Calculated properties

Task: estimate the LAK ΔSCF on r2SCAN geometries result for an In atom (with a share of the trapped electrons; neighbours O at 2.14, 2.17, 2.20, 2.27 and 2.49 Å; nearest metal Ga at 2.68 Å; 2.75 Å from the defect) at interstitial H (charge -1; as a hydroxyl; nearest metals Ga at 2.5 Å, In at 2.7 Å, In at 2.8 Å, In at 3.2 Å and Ga at 3.2 Å) in amorphous In-Ga-Zn oxide (In:Ga:Zn = 1:4:1) (remark: not checked against measurements; a learned potential made the glass; metals trap two of the electrons, and in HSE06 such forms are almost never as stable as charge +1; without the cell's charged background, about 0.2 eV higher per unit of positive charge).
Answer: In 3d XPS binding energy shift vs. the mean over In atoms in the defect-free film -0.69 eV

Q: What does LAK ΔSCF on r2SCAN geometries give for an In atom (with a share of the trapped electrons; neighbours O at 2.19, 2.21, 2.22, 2.49 and 2.55 Å; nearest metal In at 2.81 Å; 3.54 Å from the defect) at interstitial H (charge -1; as a hydroxyl; nearest metals Zn at 2.4 Å, In at 2.6 Å, In at 2.9 Å, In at 3.0 Å and In at 3.0 Å) in amorphous InZnO_x (In/Zn = 5/1) (remark: not checked against measurements; a learned potential made the glass; the structure isn't a minimum in HSE06; it may ionize in a larger cell; metals trap two of the electrons, and in HSE06 such forms are almost never as stable as charge +1; includes a lasting rearrangement of the glass; without the cell's charged background, about 0.2 eV higher per unit of positive charge)?
A: The In 3d XPS binding energy shift vs. the mean over In atoms in the defect-free film is -0.29 eV.

Q: What does LAK ΔSCF on r2SCAN geometries give for an In atom (neighbours O at 2.08, 2.10, 2.12, 2.18 and 2.23 Å; nearest metal Ga at 2.98 Å; 2.53 Å from the defect) at an O vacancy (charge +2; the missing O was bonded to 1 In, 1 Ga and 2 Zn; nearest metals Zn at 1.9 Å, Ga at 2.0 Å, Zn at 2.4 Å, In at 2.5 Å and Ga at 3.2 Å) in amorphous InGaZnO4 (remark: not checked against measurements; a learned potential made the glass; without the cell's charged background, about 0.2 eV higher per unit of positive charge)?
A: The In 3d XPS binding energy shift vs. the mean over In atoms in the defect-free film is 0.13 eV.

Task: estimate the r2SCAN ΔSCF result for an In atom (with a share of the trapped electrons; neighbours O at 2.13, 2.15 and 2.24 Å; nearest metal Zn at 3.20 Å; 1.56 Å from the defect) at an O vacancy (charge 0; the missing O was bonded to 3 In; nearest metals In at 1.6 Å, In at 2.0 Å, In at 2.4 Å, Zn at 3.1 Å and In at 3.5 Å) in amorphous In-Zn oxide (In:Zn = 2:1) (remark: not checked against measurements; a learned potential made the glass).
Answer: In 3d XPS binding energy shift vs. the mean over In atoms in the defect-free film -0.26 eV

Q: What does LAK ΔSCF on r2SCAN geometries give for an In atom (neighbours O at 2.12, 2.17, 2.17, 2.21 and 2.36 Å; H at 1.92 Å; nearest metal In at 3.14 Å; 1.92 Å from the defect) at an O vacancy holding one H (charge +1; as H on metal; the missing O was bonded to 3 In and 1 Zn; nearest metals In at 2.1 Å, In at 2.2 Å, Zn at 2.6 Å, In at 2.7 Å and Zn at 2.9 Å) in amorphous In-Ga-Zn oxide (In:Ga:Zn = 3:1:1) (remark: not checked against measurements; a learned potential made the glass; without the cell's charged background, about 0.2 eV higher per unit of positive charge)?
A: The In 3d XPS binding energy shift vs. the mean over In atoms in the defect-free film is 0.09 eV.

Q: What does HSE06 ΔSCF on r2SCAN geometries give for an In atom (with a share of the trapped electrons; neighbours O at 2.06, 2.22, 2.22 and 2.25 Å; nearest metal In at 2.84 Å; 2.06 Å from the defect) at an O vacancy with one H 2.9 Å away (charge -1; as H on metal; the missing O was bonded to 2 Ga and 1 Zn; the metals nearest to the vacant site are In at 2.1 Å, In at 2.1 Å, Zn at 2.2 Å, Zn at 3.3 Å and Ga at 3.4 Å) in amorphous In-Ga-Zn oxide (In:Ga:Zn = 2:1:2) (remark: not checked against measurements; a learned potential made the glass; it may ionize in a larger cell; metals trap two of the electrons, and in HSE06 such forms are almost never as stable as charge +1; includes a lasting rearrangement of the glass; without the cell's charged background, about 0.2 eV higher per unit of positive charge)?
A: The In 3d XPS binding energy shift vs. the mean over In atoms in the defect-free film is -0.52 eV.

Task: estimate the r2SCAN ΔSCF on HSE06 geometries result for an In atom (bonded to 5 O at 2.05 to 2.34 Å and 1 F at 2.32 Å; bonded to the added F; 3.3 Å into the amorphous In3GaZn2O8 from the interface) at an O vacancy with added F (charge +1; 2.8 Å into the amorphous In3GaZn2O8 from the interface) in a stack of amorphous HfO2 on amorphous In3GaZn2O8 (remark: atoms' shifts narrowly missed their lab check; one small model of the interface).
Answer: XPS binding-energy shift of In 3d from the same atom's defect-free value 0.40 eV

Q: What does PBEsol ΔSCF on r2SCAN geometries give for the In–S complex (InHf–SO) in baddeleyite-type hafnium(IV) oxide (charge -1, on the O site with 3 Hf at 2.04 to 2.14 Å, atom: In with 5 O at 2.08 to 2.35 Å and 1 S at 2.32 Å, part of the defect) (remark: such values missed their lab check, which had only other elements)?
A: The In 3d core-level binding energy shift relative to substitutional In on the Hf site in charge state -1 is -0.05 eV.

Task: estimate the r2SCAN ΔSCF result for an In atom (with a share of the trapped electrons; neighbours O at 2.22, 2.24, 2.25 and 2.31 Å; nearest metal Ga at 2.75 Å; 1.69 Å from the defect) at an O vacancy holding one H (charge -1; as H on metal; the missing O was bonded to 1 In and 2 Ga; nearest metals Ga at 1.6 Å, In at 1.7 Å, Ga at 2.1 Å, Ga at 3.2 Å and Ga at 3.8 Å) in amorphous InGaO_x (In/Ga = 1/2) (remark: not checked against measurements; a learned potential made the glass; metals trap two of the electrons, and in HSE06 such forms are almost never as stable as charge +1; without the cell's charged background, about 0.2 eV higher per unit of positive charge).
Answer: In 3d XPS binding energy shift vs. the mean over In atoms in the defect-free film -0.36 eV

Q: What does PBEsol ΔSCF on HSE06 geometries give for an In atom (bonded to 6 O at 2.06 to 2.43 Å; 2.4 Å from the defect's centre; 5.3 Å into the amorphous InGa3Zn2O8 from the other interface) at an O vacancy (charge +2; 6.5 Å into the amorphous InGa3Zn2O8 from the interface) in a stack of non-crystalline Al2O3 layer over a non-crystalline InGa3Zn2O8 underlayer (remark: atoms' shifts narrowly missed their lab check; one small model of the interface; includes a wider rearrangement of the stack; atoms move off their sites)?
A: The In 3d CLS vs. mean BE inside defect-free a-InGa3Zn2O8 is 0.51 eV, the initial-state component of the In 3d binding-energy shift, referenced to the average peak position inside the pristine a-InGa3Zn2O8 is 0.48 eV and the core-hole relaxation contribution to the In 3d chemical shift vs. the defect-free a-InGa3Zn2O8 interior average is 0.03 eV.

Q: What does r2SCAN ΔSCF give for Tc substituting for In (TcIn) in zincblende indium monophosphide (No. 216) (charge 0, atom: In with 4 P at 2.56 to 2.60 Å, 4.1 Å from the defect) (remark: such values missed their lab check, which had only other elements; one k-point can split like atoms by about 0.3 eV)?
A: The change in indium 3d binding energy from its perfect-crystal value is -0.11 eV, the initial-state contribution to the In 3d core-level shift relative to the perfect crystal is -0.03 eV and the screening contribution to the In 3d binding-energy shift with respect to the pristine crystal is -0.08 eV.

Q: What does HSE06 ΔSCF on r2SCAN geometries give for the nearest metal to an H on metal at an O vacancy holding one H (charge -1; with two electrons trapped on metals) in amorphous InGaO_x (In/Ga = 3/1) (remark: not checked against measurements; a learned potential made the glass; without the cell's charged background, about 0.2 eV higher per unit of positive charge; most sites may ionize in a larger cell; some sites aren't minima in HSE06; most sites are probably less stable than at charge +1)?
A: The average In 3d binding energy shift for 7 sites occupied by In, with respect to the In average in the defect-free film is -0.05 eV, the minimum In 3d core-level binding-energy shift over 7 In sites (relative to the In mean in the defect-free film) is -0.59 eV, the Eb(In 3d, highest of 7 In sites) − Eb(In 3d, defect-free film mean) is 0.53 eV, the In 3d XPS binding energy shift from the indium average of the defect-free film, mean of the 3 sites coordinated to 4 O and 1 H is 0.00 eV and the In 3d XPS binding energy shift from the indium average of the defect-free film, mean of the 4 sites coordinated to 5 O and 1 H is -0.08 eV.

Task: estimate the HSE06 ΔSCF result for an In atom (bonded to 1 H at 2.05 Å and 5 O at 2.09 to 2.30 Å; bonded to the added H; 1.1 Å into the amorphous In3GaZn2O8 from the interface) at an O vacancy with added H (charge +1; 0.8 Å into the amorphous In3GaZn2O8 from the interface) in a stack of non-crystalline Al2O3 layer over a non-crystalline In3GaZn2O8 underlayer (remark: atoms' shifts narrowly missed their lab check; one small model of the interface).
Answer: XPS binding-energy shift of In 3d from the same atom's defect-free value 0.52 eV

Q: What does r2SCAN ΔSCF give for the nearest metal to an H on metal at an O vacancy holding one H (charge +1) in amorphous InZnO_x (In/Zn = 1/1) (remark: not checked against measurements; a learned potential made the glass; without the cell's charged background, about 0.2 eV higher per unit of positive charge; some sites include a lasting rearrangement of the glass)?
A: The average In 3d binding energy shift for 7 sites occupied by In, with respect to the In average in the defect-free film is 0.13 eV, the minimum In 3d core-level binding-energy shift over 7 In sites (relative to the In mean in the defect-free film) is -0.12 eV, the Eb(In 3d, highest of 7 In sites) − Eb(In 3d, defect-free film mean) is 0.64 eV, the In 3d XPS binding energy shift from the indium average of the defect-free film, mean of the 4 sites coordinated to 4 O and 1 H is 0.29 eV and the In 3d XPS binding energy shift from the indium average of the defect-free film, mean of the 3 sites coordinated to 5 O and 1 H is -0.08 eV.

Q: What does HSE06 ΔSCF on r2SCAN geometries give for an In atom (with a share of the trapped electrons; neighbours O at 2.10, 2.11 and 2.13 Å; nearest metal In at 2.76 Å; 1.49 Å from the defect) at an O vacancy with one H 3.4 Å away (charge -1; as H on metal; the missing O was bonded to 3 In and 1 Ga; the metals nearest to the vacant site are In at 1.5 Å, In at 2.0 Å, Ga at 2.2 Å, In at 3.3 Å and Ga at 3.6 Å) in amorphous In-Ga oxide (In:Ga = 1:1) (remark: not checked against measurements; a learned potential made the glass; metals trap two of the electrons, and in HSE06 such forms are almost never as stable as charge +1; without the cell's charged background, about 0.2 eV higher per unit of positive charge)?
A: The In 3d XPS binding energy shift vs. the mean over In atoms in the defect-free film is -0.26 eV.

Task: estimate the HSE06 ΔSCF on r2SCAN geometries result for an In atom (neighbours O at 2.01, 2.09, 2.13, 2.14 and 2.32 Å; nearest metal In at 3.13 Å; 2.61 Å from the defect) at interstitial H (charge +1; as a hydroxyl; nearest metals Zn at 2.6 Å, In at 2.6 Å, In at 2.7 Å, In at 2.7 Å and In at 2.8 Å) in a-In–Ga–Zn–O with cation ratio In:Ga:Zn = 5:1:3 (remark: not checked against measurements; a learned potential made the glass; without the cell's charged background, about 0.2 eV higher per unit of positive charge).
Answer: In 3d XPS binding energy shift vs. the mean over In atoms in the defect-free film 0.24 eV